1. Mg2SiGeP4 (I-4, no. 82): PBEsol+D3(BJ) mixing enthalpy with respect to I-42d MgSiP2 and I-42d MgGeP2 -0.459 meV per atom